| compound | case | method | remark | binding energy Eb of the oxygen 1s level with respect to the vacuum level of the surface without adsorbates (calibrated to one measured line) [eV] | O 1s CLS relative to the substrate component [eV] |
|---|---|---|---|---|---|
| α-cristobalite SiO₂(101) with 4.9 Q³ silanols/nm² | surface O atom (bonded to Si, and to V of the adsorbate; 0.3 Å below the adsorbate-free surface's top heavy atom) beside the adsorbed product of the step O-VCl3* + NH3 → O-VCl2(NH2)* + HCl (earlier: VCl4 binds at O-H and loses Cl as HCl), surface coverage 0.61 nm⁻² | PBEsol ΔSCF on r²SCAN+rVV10 geometries | its lab check passed, but had no case like this; the product may have lower forms | 537.38 | -0.56 |
| clean monoclinic HfO₂(001) slab | O atom (bonded to C and Si; one of 2 alike) of intact adsorbed Si(OEt)4, surface coverage 0.95 nm⁻² | PBEsol ΔSCF on r²SCAN+rVV10 geometries | its lab check passed, but had no case like this; the surface is metastable, as it has a lower form; partly dissociated, with a bond stretched by over 18%; at best metastable, as a reacted form is lower | 537.72 | 1.53 |